Computed values

According to r2SCAN+rVV10, glassy GaInZnOx (Ga:In:Zn = 50:43:7) (remark: a learned potential made the glass) has a clamped-ion relative permittivity of 4.04 and a zero-frequency dielectric constant of 13.7.
According to r2SCAN+rVV10, glassy Al0.82Hf0.18Ox (remark: a learned potential made the glass) has a clamped-ion relative permittivity of 3.12 and a zero-frequency dielectric constant of 10.6.
At the r2SCAN+rVV10 level, glassy Hf0.45Si0.34Al0.11Y0.1O1.9 (remark: a learned potential made the glass) shows a clamped-ion relative permittivity of 3.40 and a zero-frequency dielectric constant of 12.3.
At the r2SCAN+rVV10 level, glassy hafnium silicon lanthanum oxynitride (Hf0.52Si0.32La0.16O1.396N0.349) (remark: a learned potential made the glass) shows a clamped-ion relative permittivity of 4.05 and a zero-frequency dielectric constant of 16.3.
According to r2SCAN+rVV10, amorphous Ge29As21Te42Se8 (remark: a learned potential made the glass) has a clamped-ion relative permittivity of 14.1 and a zero-frequency dielectric constant of 20.9.
At the r2SCAN+rVV10 level, glassy Ti0.51Bi0.49O1.75 (remark: a learned potential made the glass) shows a clamped-ion relative permittivity of 5.45 and a zero-frequency dielectric constant of 35.1.
According to r2SCAN+rVV10, glassy Ti0.45Hf0.31W0.15Ta0.09O2.19 (remark: a learned potential made the glass) has a clamped-ion relative permittivity of 4.80 and a zero-frequency dielectric constant of 24.7.
According to r2SCAN+rVV10, glassy Si0.51Ca0.22B0.14Al0.13O1.65 (remark: a learned potential made the glass) has a clamped-ion relative permittivity of 2.38 and a zero-frequency dielectric constant of 6.09.
At the r2SCAN+rVV10 level, glassy Si0.62Ba0.38O1.62 (remark: a learned potential made the glass) shows a clamped-ion relative permittivity of 2.68 and a zero-frequency dielectric constant of 9.08.
At the r2SCAN+rVV10 level, glassy silicon calcium aluminum oxynitride (Si0.72Ca0.17Al0.11O0.562N0.809) (remark: a learned potential made the glass) shows a clamped-ion relative permittivity of 3.48 and a zero-frequency dielectric constant of 8.86.
At the r2SCAN+rVV10 level, amorphous Zn68Ge19In13 oxide (remark: a learned potential made the glass) shows a clamped-ion relative permittivity of 3.98 and a zero-frequency dielectric constant of 12.7.
At the r2SCAN+rVV10 level, glassy Zn0.64Sn0.29Ga0.07O1.32 (remark: a learned potential made the glass) shows a clamped-ion relative permittivity of 4.21 and a zero-frequency dielectric constant of 14.9.
According to r2SCAN+rVV10, glassy S0.49Sb0.26Ge0.2Se0.05 (remark: a learned potential made the glass) has a clamped-ion relative permittivity of 8.23 and a zero-frequency dielectric constant of 19.7.
At the r2SCAN+rVV10 level, glassy La0.58Al0.42Ox (remark: a learned potential made the glass) shows a clamped-ion relative permittivity of 3.65 and a zero-frequency dielectric constant of 19.8.
At the r2SCAN+rVV10 level, glassy Al0.45B0.27Si0.23Ba0.05O1.59 (remark: a learned potential made the glass; the cells have voids) shows a clamped-ion relative permittivity of 2.44 and a zero-frequency dielectric constant of 6.36.
According to r2SCAN+rVV10, amorphous Al65Ca19Si16 oxynitride with 38% N (remark: a learned potential made the glass) has a clamped-ion relative permittivity of 3.33 and a zero-frequency dielectric constant of 9.58.